Computed values

Compound & Symmetry & Case & Theory & Ir Mössbauer shift δ (w.r.t. Ir metal) [mm/s] \\
\hline
IrRh$_5$Fe$_6$ & Immm, #71 & iridium-193 Mössbauer spectra & r2SCAN & 0.15 \\
Ti4IrSb2 & I4/mcm & 193Ir Mössbauer spectrum & r2SCAN & 2.44 \\
IrSnS & P2$_1$/c, #14 & iridium-193 Mössbauer spectra & r2SCAN & -1.05 \\
IrCuBa$_2$O$_6$ & I4/mmm, #139 & iridium-193 Mössbauer spectra & r2SCAN & 0.61 \\